| crystal | symmetry | case | theory | single-atom spring constant k_max along the stiffest direction with all other atoms clamped [eV/Å²] | second-largest eigenvalue of the single-atom Hessian (all other atoms frozen) [eV/Å²] | smallest eigenvalue of the on-site force-constant matrix with all other atoms held fixed [eV/Å²] |
|---|---|---|---|---|---|---|
| c-silicon | - | Au_Si–O_i, charge +1, Cs symmetry, atom: the defect's O, with 2 Si as neighbours | DFT (r2SCAN) | 54.8 | 3.14 | 1.45 |
| 4H-silicon carbide | P63mc, no. 186 | B_Si–H_i, 4H polytype, charge 0, C3v symmetry, atom: the defect's B, with 1 H and 3 C as neighbours | DFT (r2SCAN) | 21.2 | 21.1 | 15.3 |